Computed values

monoclinic HfO2 (P21/c), interstitial C, net spin 0 μB at charge +2 and 1 μB at charge +1 / HISS (remark: from an extrapolated curve; such barriers missed their lab check, and real ones can be far lower) / classical thermal barrier for electron capture from the 1D configuration-coordinate model, starting charge state +2: 0.28 eV
alpha-quartz SiO2 (P3221), Os on Si's site, net spin 2 μB at charge 0 and 3 μB at charge -1, in a metastable form at charge 0 / HSE06 (remark: a lower electronic state was found; the carrier changes its orbital on the way; such barriers missed their lab check, and real ones can be far lower) / classical thermal barrier for electron capture from the 1D configuration-coordinate model, starting charge state 0: 0.67 eV / activation barrier for capture of an electron at charge 0, Marcus model: 0.59 eV / nonradiative hole capture barrier in the Marcus approximation, charge state -1 before capture: 1.82 eV
InGaZnO₄ (P2/m), Pt on the Ga site (Pt_Ga), no cation disorder, net spin moment per supercell 0 μB in charge state +1 and 1 μB in charge state 0 / DD-r²SCAN (remark: a lower electronic state was found; such barriers missed their lab check, and real ones can be far lower) / classical thermal barrier for electron capture from the 1D configuration-coordinate model, starting charge state +1: 0.32 eV / activation barrier for capture of an electron at charge +1, Marcus model: 0.29 eV / classical hole capture barrier at charge 0 from the configuration coordinate diagram: 0.08 eV / nonradiative hole capture barrier in the Marcus approximation, charge state 0 before capture: 0.07 eV
beta-Si₃N₄, C–H complex (C_Si–Hᵢ), μ_tot(q = -2) = 1 μB, μ_tot(q = -3) = 0 μB, q = -2 in a metastable atomic configuration / HISS (remark: one charge is never the lowest (negative U); the carrier changes its orbital on the way; such barriers missed their lab check, and real ones can be far lower) / classical thermal barrier for electron capture from the 1D configuration-coordinate model, starting charge state -2: 0.09 eV / activation barrier for capture of an electron at charge -2, Marcus model: 0.02 eV / nonradiative hole capture barrier in the Marcus approximation, charge state -3 before capture: 0.36 eV
4H-SiC, N–H complex (N_C–Hᵢ), at a cubic (k) C lattice site, total spin moment 1 μB in the +1 charge state and 0 μB in the 0 charge state / DD-r²SCAN (remark: one charge is never the lowest (negative U); such barriers missed their lab check, and real ones can be far lower) / classical thermal barrier for electron capture from the 1D configuration-coordinate model, starting charge state +1: 1.62 eV / activation barrier for capture of an electron at charge +1, Marcus model: 1.47 eV / classical hole capture barrier at charge 0 from the configuration coordinate diagram: 0.00 eV / nonradiative hole capture barrier in the Marcus approximation, charge state 0 before capture: 0.01 eV
diamond cubic Si (Fd-3m), vacancy of Si next to interstitial H, net spin 0 μB at charge +1 and 1 μB at charge 0 / HISS (remark: the carrier changes its orbital on the way; such barriers missed their lab check, and real ones can be far lower) / classical hole capture barrier at charge 0 from the configuration coordinate diagram: 0.21 eV
zircon-type HfSiO₄, missing Hf atom (v_Hf), μ_tot(q = -1) = 1 μB, μ_tot(q = -2) = 0 μB / HSE06 (remark: one charge is never the lowest (negative U); the carrier changes its orbital on the way; from an extrapolated curve; such barriers missed their lab check, and real ones can be far lower) / classical hole capture barrier at charge -2 from the configuration coordinate diagram: 0.04 eV
α-Al2O3 (R-3c), interstitial H, net spin 0 μB at charge +1 and 1 μB at charge 0 / HISS (remark: one charge is never the lowest (negative U); one vibration describes it poorly; from an extrapolated curve; such barriers missed their lab check, and real ones can be far lower) / classical thermal barrier for electron capture from the 1D configuration-coordinate model, starting charge state +1: 0.41 eV / activation barrier for capture of an electron at charge +1, Marcus model: 0.21 eV
β-Ga2O3 (C2/m), vacancy of O, on the O site with 3 Ga neighbours at a mean 1.91 Å, net spin 1 μB at charge +1 and 0 μB at charge 0, in a metastable form at charge 0 / HISS (remark: one charge is never the lowest (negative U); the host also self-traps holes; such barriers missed their lab check, and real ones can be far lower) / classical hole capture barrier at charge 0 from the configuration coordinate diagram: 0.78 eV / nonradiative hole capture barrier in the Marcus approximation, charge state 0 before capture: 0.79 eV
wurtzite GaN (P63mc), Mn on Ga's site next to a vacancy of Ga, net spin 3 μB at charge -2 and 4 μB at charge -3 / HISS (remark: a lower electronic state was found; from an extrapolated curve; such barriers missed their lab check, and real ones can be far lower) / classical hole capture barrier at charge -3 from the configuration coordinate diagram: 1.10 eV
AlN, Ca on the Al site (Ca_Al), μ_tot(q = +1) = 2 μB, μ_tot(q = 0) = 1 μB / r2SCAN (remark: such barriers missed their lab check, and real ones can be far lower) / classical hole capture barrier at charge 0 from the configuration coordinate diagram: 0.08 eV
InP, missing P atom (v_P), μ_tot(q = 0) = 1 μB, μ_tot(q = -1) = 0 μB / DD-r²SCAN (remark: one charge is never the lowest (negative U); such barriers missed their lab check, and real ones can be far lower) / classical thermal barrier for electron capture from the 1D configuration-coordinate model, starting charge state 0: 0.00 eV / activation barrier for capture of an electron at charge 0, Marcus model: 0.01 eV / nonradiative hole capture barrier in the Marcus approximation, charge state -1 before capture: 0.19 eV